Calculated properties

| formula | symmetry | functional | remark | result |
|---|---|---|---|---|
| RhSn | Pm-3m, cubic | HSE06 | - | D(E) averaged from about 0.2 eV below to about 0.2 eV above E_F 0.497 states/eV per atom; average Fermi velocity 7.089 10⁵ m/s |
| TaCo | Pnma | rSCAN | - | D(E) averaged from about 0.2 eV below to about 0.2 eV above E_F 0.576 states/eV per atom |
| Pt4GeSe5 | R-3m | SOGGA | doubtful | D(E) averaged from about 0.2 eV below to about 0.2 eV above E_F 0.460 states/eV per atom |
| Zr2Ta3Cr | R-3m, rhombohedral | HSE06 | - | D(E) averaged from about 0.2 eV below to about 0.2 eV above E_F 0.772 states/eV per atom |